DFT results

Formula & Space group & Case & Method & Remark & Result \\
\hline
ZnHfSb2 & R3m & (11-20) surface, 6.8 Å film & PET-OMat-S (machine-learned potential) & - & surface energy per unit area 0.35 J m⁻² \\
hexagonal Fe3Pt3SbAs2 & P-62m & - & PBE & - & net spin moment 0.90 μ_B/atom \\
InGaAlAs3 & P3m1 & (11-20) surface, 8.2 Å film & PBEsol & - & computed E_gap 1.04 eV \\
monoclinic ThCN & C2/m & barium dopant on a thorium site, substituted fraction x = 1/8 & HSE06 & doubtful & computed largest eigenvalue gap in the neighborhood of the Fermi level 2.223 eV; total spin magnetic moment of the cell 1.999 μB; highest spin magnetic moment among all atomic sites 0.240 μB \\
magnesium aluminate spinel & - & - & PBEsol & - & maximum zone-centre vibrational frequency of the computational cell 746.2 cm-1 \\
tetragonal Sr2ZrRuO6 & I4/m & neutral vacant strontium site, vs. pure elements, 30 atoms/cell & vdW-DF & doubtful: it includes the strain energy of another functional's geometry & defect formation enthalpy ΔHf 6.07 eV \\
rhombohedral PbSiCS & R3m & freestanding sheet, 2-layer stack & PBEsol+D3 & doubtful & ionization potential (IP) 4.03 eV \\
orthorhombic TaNbO5 & Amm2 & - & HSE06 & - & computed E_gap 2.95 eV \\